Simulation summary

We ran HSE06 at r2SCAN's lattice on S substituting for Si in 4H-silicon carbide (4H, q = -1, Cs symmetry) and found that its S–C separation averaged over 3 neighbours of the defect's sulfur atom (96-site supercell, single-k-point sampling) is 1.900 Å.